Calculated properties

crystal	space group	system	functional	remark	result	experiment
Al6GaP7	#160	-	PBEsol	-	B_0 87 GPa	-
La2AuSi	Pmmm	-	optB88-vdW	-	average DOS within approximately ±0.2 eV of the Fermi level 0.733 states/eV per atom; average Fermi velocity 3.561 10⁵ m/s	-
GdGe2PtZn	#119	cell parameters taken from MgGdPtGe2	r²SCAN	-	average DOS within approximately ±0.2 eV of the Fermi level 0.214 states/eV per atom; DOS spin polarization near E_F -15.33 %; maximum atom-resolved spin moment 7.127 μ_B	-
AlAsB3P3	#25	-	r2SCAN+D3(BJ)-ATM	-	ΔE_f -0.3 eV/atom	-
N2SiZn	#122	-	PBEsol	-	orientationally averaged effective hole mass (harmonic average) 1.183 m_e; Hill-averaged shear modulus G_H 120.3 GPa; Hill Young's modulus E_H 303.4 GPa; c11 314.4 GPa; c12 148.9 GPa	-
ClCs2LiO	#123	-	PBEsol	-	Hill-averaged shear modulus G_H 13.78 GPa; Hill Young's modulus E_H 35.19 GPa; c11 52.92 GPa; c12 14.22 GPa; c13 6.92 GPa	-
Al2SSe2	Imm2	on the lattice of Ga2SSe2	PBEsol	without LO-TO splitting	highest Γ-point phonon frequency 479 cm^-1	-
Al5CoLa	#123	under 3 GPa pressure	r²SCAN	-	dilatation ΔV/V -3.134 %	-
La2CuAsS5	Ima2	-	r²SCAN	-	mean atomic volume 21 Å^3/atom	-
Au2CuPd6Zn3	#65	under 5 GPa pressure	PBEsol	without LO-TO splitting	highest Γ-point phonon frequency 239 cm^-1	-
Mg2Zn3Al	R-3m	-	PBEsol	-	B_0 68 GPa	-
ScVO4	Cmcm	-	PBEsol	doubtful	orientationally averaged effective hole mass (harmonic average) 1.971 m_e	-
Sc2O3	P63/mmc	-	PBEsol	-	ΔE_f -3.5 eV/atom	Sc2O3 (Ia-3): formation enthalpy -1906.7 kJ/mol (298 K)
tetragonal Ge2Mo	-	ε_[001] = +1.6%, uniaxial	LDA	-	average DOS within approximately ±0.2 eV of the Fermi level 0.275 states/eV per atom; average Fermi velocity 4.008 10⁵ m/s; E_strain 3.697 meV per atom; σ (uniaxial, tension positive) 4.944 GPa	-
MnO3Si	#148	(0001)-plane biaxial strain: +0.8%	HSE06	-	computed E_gap 5.2 eV	-
F6NiSr	#166	-	PET-OMAD-S (machine-learned potential)	without LO-TO splitting	highest Γ-point phonon frequency 615 cm^-1	-